Computed values

DFT-PBEsol run on TiMoSi2 (C2/m, No. 12), at the lattice parameters of TiNbSi2 finished: electronic DOS in a window of about ±0.2 eV centered on the Fermi energy = 0.686 states/eV per atom, mean Fermi speed = 4.475 10⁵ m/s, isotropically averaged Drude plasma energy = 5.516 eV, direction-averaged resistivity scaling figure of merit (ρ_0λ) = 8.655 10⁻¹⁶ Ω m²